With transition-state theory on HSE06-D3(BJ)//r2SCAN+rVV10, we obtain for the reaction O-H* + Ru(tmm)(CO)3 → O-Ru(CO)3(tmm·H)* (Ru(tmm)(CO)3 = tricarbonyl(trimethylenemethane)ruthenium) at a full inhibitor layer of (dimethylamino)trimethylsilane (bound by SiMe3(NMe2) + H* → SiC3H9* + C2H7N; 2.7 per nm²) on amorphous MoO3 with 4.1 OH per nm² (a model of molybdenum's native oxide) (1.46 nm² cell, gas at 10 Pa) (remark: not checked against measurements; a higher saddle may lie on the way; a surface atom is drawn up, over an unknown barrier; an unconfirmed saddle; one patch of a glass that a learned potential made; with estimated vibrations) an Arrhenius activation energy of the reaction from the adsorbed state at 250 °C of 1.68 eV, a base-10 logarithm of the unimolecular rate constant from the adsorbed state in s⁻¹ at 250 °C of -3.0, a log10 of the rate constant of the reverse reaction in s⁻¹ at 250 °C of 3.1 and a log10 of the one-way (forward) rate per site in s⁻¹ at 250 °C, with no reverse reaction of -12.5.

Calculations on the reaction [C2H4O]H* + MoO2Cl2 → [C2H4O]MoO2Cl* + HCl at a full inhibitor layer of ethanol (bound by EtOH → C2H5O* + ½ H2; 4.2 per nm²) on clean platinum (111) surface (1.67 nm² surface unit cell, gas-phase pressure of 10 Pa) with transition-state theory on r2SCAN+rVV10 (remark: not checked against measurements; an unconfirmed saddle; the reference layer relaxed to a lower form; with estimated vibrations) yield an Arrhenius activation energy of the reaction from the adsorbed state at 400 °C of 0.52 eV, a log10 of the attempt frequency for reaction from the adsorbed state in s⁻¹ at 400 °C of 13.2, a base-10 logarithm of the unimolecular rate constant from the adsorbed state in s⁻¹ at 400 °C of 9.3, a log10 of the rate constant of the reverse reaction in s⁻¹ at 400 °C of 11.6 and a log10 of the reaction probability at 400 °C of -3.0.

Calculations on the reaction N-H* + HfI4 → N-HfI3* + HI on amorphous Si3N4 with 4.3 NH2 and 4.3 NH per nm² (1.16 nm² cell, gas at 10 Pa) with transition-state theory on r2SCAN+rVV10 (remark: this method missed its lab check on sticking probabilities; includes a surface proton's move; its edge-sharing tetrahedra may be unusually reactive; one patch of a glass that a learned potential made; the slab has a lower form) yield an Arrhenius activation energy of the reaction from the adsorbed state at 250 °C of 0.92 eV, a log10 of the attempt frequency for reaction from the adsorbed state in s⁻¹ at 250 °C of 11.8 and a base-10 logarithm of the unimolecular rate constant from the adsorbed state in s⁻¹ at 250 °C of 2.9.

Calculations on the reaction [C2H5O]* + MoCl5 → Cl* + [C2H5O]MoCl4 at a full inhibitor layer of ethanol (bound by EtOH + OH* → C2H5O* + H2O; 4.1 per nm²), less one molecule per cell, on amorphous TiO2 with 4.1×10¹⁴ OH/cm² (1.46 nm² surface unit cell, gas-phase pressure of 10 Pa) with transition-state theory on optB88-vdW//r2SCAN+rVV10 (remark: not checked against measurements; from a constrained structure, not a true saddle; one patch of a glass that a learned potential made; the products lie above the transition state; with estimated vibrations) yield an Arrhenius activation energy of the reaction from the adsorbed state at 400 °C of 0.50 eV, a base-10 logarithm of the unimolecular rate constant from the adsorbed state in s⁻¹ at 400 °C of 9.5 and a log10 of the reaction probability at 400 °C of 0.0.

With transition-state theory on optB88-vdW//r2SCAN+rVV10, we obtain for the reaction Ru(tmm)(CO)3 → C7H5O3Ru* + H* (by C-H scission; Ru(tmm)(CO)3 = tricarbonyl(trimethylenemethane)ruthenium) at a full inhibitor layer of bis(dimethylamino)dimethylsilane (bound by SiMe2(NMe2)2 → SiC6H17N2* + ½ H2; 0.7 per nm²) on clean cobalt (0001) surface (1.47 nm² surface unit cell, gas-phase pressure of 10 Pa) (remark: not checked against measurements; with estimated vibrations) an Arrhenius activation energy of the reaction from the adsorbed state at 250 °C of 0.47 eV, a base-10 logarithm of the unimolecular rate constant from the adsorbed state in s⁻¹ at 250 °C of 8.3, a log10 of the rate constant of the reverse reaction in s⁻¹ at 250 °C of 10.0 and a log10 of the reaction probability at 250 °C of 0.0.

Calculations on the reaction HfCl4 → HfCl3* + Cl* at a full inhibitor layer of aniline (bound by aniline → C6H6N* + ½ H2; 3.9 per nm²), less one molecule per cell, on clean copper (100) surface (1.01 nm² surface unit cell, gas-phase pressure of 10 Pa) with transition-state theory on optB88-vdW//r2SCAN+rVV10 (remark: not checked against measurements; with estimated vibrations) yield an Arrhenius activation energy of the reaction from the adsorbed state at 250 °C of 0.70 eV, a base-10 logarithm of the unimolecular rate constant from the adsorbed state in s⁻¹ at 250 °C of 6.3, a log10 of the rate constant of the reverse reaction in s⁻¹ at 250 °C of 11.8 and a log10 of the one-way (forward) rate per site in s⁻¹ at 250 °C, with no reverse reaction of 4.1.

Calculations on the reaction O-H* + TiBr4 → O-TiBr3* + HBr on amorphous SiO2 with 4.1×10¹⁴ OH/cm² (1.45 nm² surface unit cell, gas-phase pressure of 10 Pa) with transition-state theory on ωB97M-V//r2SCAN+rVV10 (remark: r2SCAN+rVV10 missed its lab check on sticking probabilities; a higher saddle may lie on the way; a lower path may exist; one patch of a glass that a learned potential made; the adsorbed and transition states count from slightly different forms of the surface; the slab has a lower form) yield an Arrhenius activation energy of the reaction from the adsorbed state at 250 °C of 0.49 eV and a base-10 logarithm of the unimolecular rate constant from the adsorbed state in s⁻¹ at 250 °C of 7.8.

With transition-state theory on rev-vdW-DF2//r2SCAN+rVV10, we obtain for the reaction Si2Cl6 → SiCl3* + SiCl3* on bare TiN(100) surface (1.16 nm² surface unit cell, gas-phase pressure of 10 Pa) (remark: this method missed its lab check on sticking probabilities; the adsorbed molecule has a nearly broken bond; with estimated vibrations) an Arrhenius activation energy of the reaction from the adsorbed state at 250 °C of 0.60 eV, a base-10 logarithm of the unimolecular rate constant from the adsorbed state in s⁻¹ at 250 °C of 7.1 and a log10 of the one-way (forward) rate per site in s⁻¹ at 250 °C, with no reverse reaction of 4.1.

Calculations on the reaction Ru(tmm)(CO)3 → Ru(CO)3* + tmm* (Ru(tmm)(CO)3 = tricarbonyl(trimethylenemethane)ruthenium) at a full inhibitor layer of aniline (bound by aniline → C6H6N* + H*; 4.5 per nm²) on bare C54-TiSi2(001) (1.57 nm² cell, gas at 10 Pa) with transition-state theory on optB88-vdW//r2SCAN+rVV10 (remark: not checked against measurements; from a constrained structure, not a true saddle; the inhibitors move aside, over an unknown barrier; the slab has a lower form; with estimated vibrations) yield an Arrhenius activation energy of the reaction from the adsorbed state at 250 °C of 3.92 eV, a base-10 logarithm of the unimolecular rate constant from the adsorbed state in s⁻¹ at 250 °C of -26.3 and a log10 of the reaction probability at 250 °C of -39.9.

Calculations on the reaction Ta(NtBu)(NMe2)3 → C10H26N4Ta* + H* (by C-H scission; Ta(NtBu)(NMe2)3 = (tert-butylimido)tris(dimethylamido)tantalum) at a full inhibitor layer of aniline (bound by aniline → C6H6N* + ½ H2; 2.0 per nm²) on clean tungsten (110) surface (1.48 nm² surface unit cell, gas-phase pressure of 10 Pa) with transition-state theory on rev-vdW-DF2//r2SCAN+rVV10 (remark: not checked against measurements; with estimated vibrations) yield an Arrhenius activation energy of the reaction from the adsorbed state at 250 °C of 0.33 eV, a base-10 logarithm of the unimolecular rate constant from the adsorbed state in s⁻¹ at 250 °C of 6.0, a log10 of the rate constant of the reverse reaction in s⁻¹ at 250 °C of 5.6 and a log10 of the reaction probability at 250 °C of -5.7.

Calculations on the reaction O-H* + MoO2Cl2 → O-MoO2Cl* + HCl at a full inhibitor layer of butylphosphonic acid (bound by BuPO3H2 + OH* → PC4H10O3* + H2O; 4.5 per nm²), less one molecule per cell, on hydroxylated (-111) surface of monoclinic ZrO2, with 4.5 bridging OH groups per nm² (1.33 nm² surface unit cell, gas-phase pressure of 10 Pa) with transition-state theory on r2SCAN+rVV10 (remark: not checked against measurements; from a constrained structure, not a true saddle; the reference layer relaxed to a lower form; with estimated vibrations) yield an Arrhenius activation energy of the reaction from the adsorbed state at 400 °C of 1.25 eV, a log10 of the attempt frequency for reaction from the adsorbed state in s⁻¹ at 400 °C of 13.2, a base-10 logarithm of the unimolecular rate constant from the adsorbed state in s⁻¹ at 400 °C of 3.9 and a log10 of the reaction probability at 400 °C of -7.7.

With transition-state theory on HSE06-D3(BJ)//r2SCAN+rVV10, we obtain for the reaction PH3 → PH2* + H* on H-terminated Ge(100)-(2×1), one H per surface dimer atom (1.28 nm² surface unit cell, gas-phase pressure of 10 Pa) (remark: r2SCAN+rVV10 missed its lab check on sticking probabilities) an Arrhenius activation energy of the reaction from the adsorbed state at 250 °C of 1.37 eV, a base-10 logarithm of the unimolecular rate constant from the adsorbed state in s⁻¹ at 250 °C of -1.6, a log10 of the rate constant of the reverse reaction in s⁻¹ at 250 °C of 0.3 and a log10 of the one-way (forward) rate per site in s⁻¹ at 250 °C, with no reverse reaction of -9.2.